Simulation summary

At the AMSET (on r²SCAN's bands) level, AsMgPSi (I2₁2₁2₁) shows a μe in the photovoltaic cell of 403.7 cm²/Vs and a μh in the photovoltaic cell of 257.9 cm²/Vs.